| Crystal | Symmetry | Functional | Remark | Magnetic moment per atom [Bohr magnetons per atom] |
|---|---|---|---|---|
| Be2LaKSi2 | P-3m1, no. 164 | r2SCAN meta-GGA | - | 0.00 |
| Si36B2C33O | P31m | r2SCAN meta-GGA | - | 0.00 |
| manganotapiolite (manganese tantalate) | - | r2SCAN+U | - | 0.00 |
| Al2SiSe | R32, no. 155 | HSE06 hybrid DFT | - | 0.00 |
| CsTi21AlSn6Bi4 | Amm2 | r2SCAN+rVV10 | - | 0.00 |
| sodium orthoniobate (Na3NbO4) | I-43m, no. 217 | r2SCAN meta-GGA | - | 0.00 |
| Sn15Ti8PdO48 | Cmm2, no. 35 | HSE06 hybrid DFT | - | 0.00 |
| Sn4Pb2HgIr5 | P-3m1, no. 164 | r2SCAN meta-GGA | - | 0.00 |
| strontium pyroborate (Sr2B2O5) | P-1, no. 2 | r2SCAN meta-GGA | - | 0.00 |
| Ba13LaAcSn13O42 | P1 | DFT (PBEsol) | - | 0.00 |
| Au4PtBa | P6/mmm, no. 191 | r2SCAN meta-GGA | - | 0.00 |
| Zn5Cu2Pd | I4/mmm, no. 139 | r2SCAN meta-GGA | - | 0.00 |
| LaLi2BC2 | I4/mmm, no. 139 | r2SCAN meta-GGA | - | 0.00 |
| InBeMgLiTe4 | I-4, no. 82 | r2SCAN+rVV10 | - | 0.00 |
| AlLuTe3 | Pnma, no. 62 | HSE06+D3 | - | 0.00 |
| Ga4CoFe18Te4 | P4/mmm, no. 123 | r2SCAN meta-GGA | - | 1.89 |
| Hf2GeSi3 | Pmmn, no. 59 | r2SCAN meta-GGA | - | 0.00 |
| AgCu3O4 | P-6m2 | r2SCAN meta-GGA | - | 0.00 |
| scandium sesquisulfide (Sc2S3) | P21/m, no. 11 | r2SCAN+rVV10 | - | 0.00 |
| magnesium tungsten oxide (MgWO4) | C2, no. 5 | DFT (PBEsol) | - | 0.00 |
| Zr2Se | P4/nmm | r2SCAN+rVV10 | the magnetic order is undecided | 0.13 |
| Y2Ca3Si3O12 | I41/acd, no. 142 | r2SCAN meta-GGA | - | 0.00 |
| Sr3NaSbO6 | R-3c, no. 167 | r2SCAN meta-GGA | - | 0.00 |
| Ga3AlN4 | Cm | r2SCAN meta-GGA | - | 0.00 |
| Ti8N5 | P-4m2, no. 115 | r2SCAN meta-GGA | - | 0.00 |
| Tc3WC2 | P63/mmc, no. 194 | r2SCAN meta-GGA | - | 0.00 |
| Ta4Se9 | R3m | r2SCAN+rVV10 | the magnetic order is undecided | 0.05 |
| Pb21IrV6O56P7 | R3, no. 146 | r2SCAN+rVV10 | - | 0.00 |
| InGa2Te3 | C2/m | r2SCAN+rVV10 | - | 0.00 |
| AlTi33N36 | P4mm | r2SCAN meta-GGA | - | 0.00 |
| W2TiSc | P4/nmm, no. 129 | r2SCAN meta-GGA | - | 0.00 |
| Ti13Sc3C8 | P-3m1, no. 164 | r2SCAN meta-GGA | - | 0.00 |